formula; symmetry; functional; result; measured
BaZnSnS4; Fdd2; r2SCAN+SOC; band gap E_g including spin-orbit coupling (r2SCAN) 2.77 eV; band gap 3.25 eV (orthorhombic)
Y4Se3S2; C2/m; r2SCAN+rVV10; "44 component of the elastic stiffness tensor in Voigt notation 35.7 GPa; 55 component of the elastic stiffness tensor in Voigt notation 30.2 GPa; 66 component of the elastic stiffness tensor in Voigt notation 59.0 GPa; 15 component of the elastic stiffness tensor in Voigt notation -2.1 GPa; 25 component of the elastic stiffness tensor in Voigt notation -9.0 GPa; 35 component of the elastic stiffness tensor in Voigt notation 21.4 GPa"; -
Ti2Te3Se; Pm; r2SCAN+rVV10; "⟨V_Bader⟩(Ti) 10.6 Å^3; ⟨V_Bader⟩(Te) 35.3 Å^3; ⟨V_Bader⟩(Se) 30.2 Å^3"; -
MgGa5; Cmmm; DFT-r2SCAN; "spectral reflectance R(λ) at 450 nm 91 %; spectral reflectance R(λ) at 550 nm 91 %; spectral reflectance R(λ) at 633 nm 91 %; spectral reflectance R(λ) at 650 nm 91 %"; -
FeRhO4; P21/c; r2SCAN+U; "shortest Rh–O distance 1.92 Å; shortest Fe–O distance 1.93 Å"; -
Mg2Co5SiB2; P4/mbm; DFT-r2SCAN; "ε_2^inter(0.5 eV) 62; ε_2^inter(0.75 eV) 29; ε_2^inter(1 eV) 22; ε_2^inter(1.25 eV) 25; ε_2^inter(1.5 eV) 24; ε_2^inter(2 eV) 17"; -
Y2NbRu3; Cmmm; DFT-r2SCAN; "Y-4d N(E_F) per eV per Y atom 0.17; Nb-4d N(E_F) per eV per Nb atom 0.21; Ru-4d N(E_F) per eV per Ru atom 0.26"; -
LaB2O4Cl; P-1; DFT-r2SCAN; K_0 79 GPa; -
MgVRuIr; F-43m; DFT-r2SCAN; "CIELAB lightness L* 85; CIELAB a* (+ red, − green) 0.00; b* 1; CIELAB chroma C* 1"; -
Sc2Ni3Ga; P63/mmc; DFT-r2SCAN; "hyperbolic bandwidth 0.00 eV; average interband dielectric loss factor ε″ over the 800–2500 nm band 38"; -
C12H28N6NiS2; P-1; r2SCAN+rVV10 shifted to the HSE06 gap; "refractive index at 589 nm in a direction 31° from the b axis 1.61; 589 nm refractive index for polarization 56° off the c-axis 1.63; 589 nm refractive index for polarization 35° off the c-axis 1.86"; -
La3Ni8Ga; R3m; DFT-r2SCAN; "spectral reflectance R(λ) at 450 nm 54 %; spectral reflectance R(λ) at 550 nm 55 %; spectral reflectance R(λ) at 633 nm 56 %; spectral reflectance R(λ) at 650 nm 56 %"; -